First-principles data

compound; method; energy from the start [eV]
Si defect model 698363 (atoms added: 1 C, 1 N and 2 H, atoms removed: 1 Si, net charge: −1); PBEsol; -1.57